DFT results

Task: estimate the ωB97M(2)//PBE0-D3(BJ) result for the gas-phase reaction Ag(NEt2) → AgH + EtN=CHMe (remark: not checked against measurements).
Answer: reaction enthalpy at 298 K 32.7 kJ mol⁻¹